Calculated properties

GeHfO4 in Cmmm (+5.4% shear, axes [001] and [100]) was studied in r²SCAN, where its energy relative to the unstrained cell equals 18.02 meV/atom and its shear stress equals 9.818 GPa. TaW2CN2 in P3m1 (at 2 GPa) was studied in PBEsol, where its volume equals 12 Å³/atom. CaO6Ru2Sr in I-42m ((001) plane strained biaxially by -0.8%) was studied in r²SCAN, where its lattice constant a equals 5.410 Å, its lattice constant c equals 8.008 Å, its density equals 6.034 g/cm³, its mean distance to the nearest neighbour equals 2.077 Å, its shortest distance from O to its first shell of neighbours equals 1.969 Å and its longest distance from O to its first shell of neighbours equals 2.002 Å. GaB3SbAs3 in R3m (on the lattice of GaB3SbP3) was studied in PBEsol (remark: doubtful: the gap is so narrow that the bands may be crossed or inverted), where its computed band gap equals 0.1 eV. AlAuB7Ru3 in Pm ((001) plane strained biaxially by +2%) was studied in PBEsol, where its lattice constant a equals 4.109 Å, its lattice constant b equals 2.973 Å, its lattice constant c equals 10.05 Å, its density equals 8.184 g/cm³, its mean distance to the nearest neighbour equals 1.987 Å and its shortest distance from B to its first shell of neighbours equals 1.763 Å. Within PET-MAD-S 1.6+D3(BJ) (machine-learned potential), ordered Sn0.75Ge0.25Se2 in C2/m is found to have a volume of 25 Å³/atom. Within optB86b-vdW, GeNiPdSi in Pm (uniaxial strain ε = +2.4% along [100]) is found to have a density of states within about 0.2 eV of the Fermi level of 0.298 states/eV per atom. AlNbO4 in P-4m2 was studied in PBE (remark: doubtful: it includes the strain energy of another functional's geometry), where its energy of formation equals -2.6 eV/atom. Within PBE+U, Gd2Ni12P7 in P-6 is found to have a lattice constant a of 9.049 Å and a lattice constant c of 3.704 Å. ordered Zr0.5Ti0.5Si in Pmc21 was studied in PET-OMat-S (machine-learned potential), where its volume equals 16 Å³/atom. As2Sn2Sr in R-3m ((0001) plane strained biaxially by -0.8%) was studied in PBEsol, where its energy relative to the unstrained cell equals 1.180 meV/atom and its mean in-plane stress, positive in tension equals -0.857 GPa. Within r2SCAN+rVV10, a sheet of MgO3Ti is found to have a computed band gap of 4.0 eV. CdPb2Se2Te in Imm2 was studied in PBE (remark: doubtful: it includes the strain energy of another functional's geometry), where its energy of formation equals -0.5 eV/atom. BaFe2S4 in P6322 was studied in PBEsol, where its computed band gap equals 0.4 eV. Within PBE+D3(BJ), As2In3Sb in Imm2 is found to have a volume of 31 Å³/atom. Within PBE, FeIrLi2O4 in R-3m (at a pressure of 3 GPa) (remark: doubtful: the run may have ended in a false, metastable or unconverged electronic or spin state) is found to have a change in volume of -2.216 %. BaMg4Sb4Sr in P-3m1 (lattice parameters set to BaSrMg4Bi4 values) was studied in PBE, where its mean distance to the nearest neighbour equals 3.074 Å and its mean distance from the Sb site to its 4 nearest neighbours equals 2.959 Å. Within optB88-vdW, Ga2Sr in P6/mmm (uniaxial strain ε = -1.5% along [1-100]) is found to have a density of states within about 0.2 eV of the Fermi level of 0.446 states/eV per atom, a mean Fermi velocity of 5.537 10⁵ m/s, an energy relative to the unstrained cell of 1.917 meV/atom and a uniaxial stress, positive in tension of -1.665 GPa. Within RPBE, rhombohedral BaO3Ti (remark: doubtful: it includes the strain energy of another functional's geometry) is found to have an energy relative to the Amm2 structure of -0.88 meV/atom. S in P3221 was studied in rev-vdW-DF2, where its hole mass (harmonic mean over directions) equals 1.530 m_e. CRe2SiY in Cmcm (at a pressure of 2 GPa) was studied in PBE, where its computed band gap equals 0.0 eV. Within PBE, BaZrNi10 in P6/mmm is found to have a density of 8.060 g/cm³, a mean distance to the nearest neighbour of 2.492 Å, a lattice constant a of 4.918 Å, a lattice constant c of 8.021 Å and a mean distance from the Ba site to its 18 nearest neighbours of 3.091 Å. PbGa in I-4m2 was studied in PET-OMAD-S (machine-learned potential), where its volume equals 25 Å³/atom. Within LDA, CdSSe3Zn3 in R3m (remark: doubtful) is found to have a mean electronic relative permittivity of 7.357 and a long-wavelength refractive index (mean over directions) of 2.712.